DFT results

When v_O–Ca_Hf in monoclinic hafnium oxide (P21/c, No. 14) (charge -1, spin 1/2, on the O site with 3 Hf at a mean 2.08 Å, about C1 symmetry, nucleus: O with 4 Hf at 2.08 to 2.25 Å, 4.92 Å from the atom with the most spin) is calculated with HSE06, the smallest-magnitude principal value of the ¹⁷O hyperfine tensor is -6.49 MHz, the ¹⁷O A-tensor eigenvalue of intermediate magnitude is -6.63 MHz, the principal component of A(¹⁷O) with the largest absolute value is -10.5 MHz and the core-polarisation term of the isotropic ¹⁷O HFCC is 0.77 MHz.

We ran HSE06 on a vanadium dopant on a Zr site in baddeleyite (zirconia) (charge +2, spin 1/2, about C1 symmetry, nucleus: O with 3 Zr at 2.05 to 2.16 Å, 2.61 Å from the atom with the most spin) (remark: a lower, rearranged state exists) and found that its smallest-magnitude principal value of the ¹⁷O hyperfine tensor is 1.11 MHz, its ¹⁷O A-tensor eigenvalue of intermediate magnitude is 1.46 MHz, its principal component of A(¹⁷O) with the largest absolute value is -39.7 MHz and its core-polarisation term of the isotropic ¹⁷O HFCC is 11.5 MHz.

We ran HSE06 on Zn_Ga–Fe_Ga in monoclinic gallium oxide (charge -1, spin 5/2, on the Ga site with 4 O at a mean 1.84 Å and the Ga site with 6 O at a mean 2.00 Å, about C1 symmetry, nucleus: O with 2 Ga at 1.83 Å and 1 Fe at 1.97 Å, 1.97 Å from the atom with the most spin) and found that its smallest-magnitude principal value of the ¹⁷O hyperfine tensor is -12.6 MHz, its ¹⁷O A-tensor eigenvalue of intermediate magnitude is -15.0 MHz, its principal component of A(¹⁷O) with the largest absolute value is -19.7 MHz and its core-polarisation term of the isotropic ¹⁷O HFCC is 2.38 MHz.

When an Os_Al center in sapphire (alumina) (charge +3, spin 1, about C1 symmetry, nucleus: O with 1 Os at 1.94 Å and 3 Al at 1.94 to 2.15 Å, 1.94 Å from the atom with the most spin) is calculated with HSE06, the smallest-magnitude principal value of the ¹⁷O hyperfine tensor is 1.89 MHz, the ¹⁷O A-tensor eigenvalue of intermediate magnitude is 3.02 MHz, the principal component of A(¹⁷O) with the largest absolute value is -13.6 MHz and the core-polarisation term of the isotropic ¹⁷O HFCC is 3.80 MHz.

When W_In–Mg_Zn in IGZO (P2/m, No. 10) (Ga and Zn ordered in rows, charge +2, spin 1/2, on the In site with 6 O at a mean 2.19 Å, about C1 symmetry, nucleus: O with 1 W at 2.01 Å, 1 Zn at 2.06 Å and 2 In at 2.22 to 2.24 Å, 2.01 Å from the atom with the most spin, the higher in isotropic coupling's size of 2 such) is calculated with HSE06 (remark: sensitive to the k-mesh), the smallest-magnitude principal value of the ¹⁷O hyperfine tensor is 1.00 MHz, the ¹⁷O A-tensor eigenvalue of intermediate magnitude is 1.54 MHz, the principal component of A(¹⁷O) with the largest absolute value is -14.5 MHz and the core-polarisation term of the isotropic ¹⁷O HFCC is 2.18 MHz.

When O_i–Si_La in hexagonal lanthanum oxide (charge 0, spin 1/2, about C1 symmetry, nucleus: O with 1 Si at 1.66 Å and 3 La at 2.63 to 2.79 Å, 4.63 Å from the atom with the most spin) is calculated with HSE06 (remark: this charge is never the stable one), the smallest-magnitude principal value of the ¹⁷O hyperfine tensor is 0.36 MHz, the ¹⁷O A-tensor eigenvalue of intermediate magnitude is 0.45 MHz, the principal component of A(¹⁷O) with the largest absolute value is -9.09 MHz and the core-polarisation term of the isotropic ¹⁷O HFCC is 2.58 MHz.

We ran HSE06 on W_Hf–Si_Hf in ordered Hf0.5Zr0.5O2 (Pc, No. 7) (polar orthorhombic phase, Hf and Zr in alternate (001) planes, charge +1, spin 1/2, about C1 symmetry, nucleus: O with 1 W at 1.87 Å and 2 Zr at 2.09 to 2.16 Å, 1.87 Å from the atom with the most spin) and found that its smallest-magnitude principal value of the ¹⁷O hyperfine tensor is -4.15 MHz, its ¹⁷O A-tensor eigenvalue of intermediate magnitude is 5.07 MHz, its principal component of A(¹⁷O) with the largest absolute value is 9.44 MHz and its core-polarisation term of the isotropic ¹⁷O HFCC is -0.67 MHz.

We ran HSE06 on Na_i–Al_Si in alpha-quartz silica (charge +1, spin 1/2, about C1 symmetry, nucleus: O with 1 Si at 1.61 Å and 1 Al at 1.72 Å, 2.52 Å from the atom with the most spin) (remark: HSE06, which gave the structure, may spread the hole too far) and found that its smallest-magnitude principal value of the ¹⁷O hyperfine tensor is 22.0 MHz, its ¹⁷O A-tensor eigenvalue of intermediate magnitude is 22.8 MHz, its principal component of A(¹⁷O) with the largest absolute value is -107 MHz and its core-polarisation term of the isotropic ¹⁷O HFCC is 36.0 MHz.

We ran HSE06 on P_Si–N_O in zircon (ZrSiO4) (charge -1, spin 1/2, about C1 symmetry, nucleus: O with 1 Si at 1.61 Å and 2 Zr at 2.19 to 2.22 Å, 2.22 Å from the atom with the most spin) (remark: this charge is never the stable one) and found that its smallest-magnitude principal value of the ¹⁷O hyperfine tensor is 2.89 MHz, its ¹⁷O A-tensor eigenvalue of intermediate magnitude is 7.79 MHz, its principal component of A(¹⁷O) with the largest absolute value is 8.24 MHz and its core-polarisation term of the isotropic ¹⁷O HFCC is 0.52 MHz.

When a Ru_Ge center in tetragonal germanium dioxide (charge 0, spin 1, about D2h symmetry, nucleus: O with 3 Ge at 1.88 to 1.91 Å, 3.93 Å from the atom with the most spin, mean of 8 alike) is calculated with HSE06, the smallest-magnitude principal value of the ¹⁷O hyperfine tensor is -0.49 MHz, the ¹⁷O A-tensor eigenvalue of intermediate magnitude is -0.53 MHz, the principal component of A(¹⁷O) with the largest absolute value is -1.67 MHz and the core-polarisation term of the isotropic ¹⁷O HFCC is 0.18 MHz.

We ran HSE06 on B on Mg's site next to B on Mg's site in MgO (Fm-3m) (charge +1, spin 1/2, about C2 symmetry, nucleus: O with 6 Mg at 2.01 to 2.15 Å, 4.04 Å from the atom with the most spin, mean of 2 alike) (remark: this charge is never the stable one) and found that its smallest-magnitude principal value of the ¹⁷O hyperfine tensor is -0.93 MHz, its ¹⁷O A-tensor eigenvalue of intermediate magnitude is -0.94 MHz, its principal component of A(¹⁷O) with the largest absolute value is -2.05 MHz and its core-polarisation term of the isotropic ¹⁷O HFCC is 0.21 MHz.

When v_O–Y_Hf in hafnium silicate (I41/amd, No. 141) (charge 0, spin 1/2, about Cs symmetry, nucleus: O with 1 Si at 1.62 Å and 2 Hf at 2.13 to 2.29 Å, 1.62 Å from the atom with the most spin, mean of 2 alike) is calculated with HSE06 (remark: this charge is never the stable one), the smallest-magnitude principal value of the ¹⁷O hyperfine tensor is -21.5 MHz, the ¹⁷O A-tensor eigenvalue of intermediate magnitude is -22.1 MHz, the principal component of A(¹⁷O) with the largest absolute value is -51.0 MHz and the core-polarisation term of the isotropic ¹⁷O HFCC is 7.45 MHz.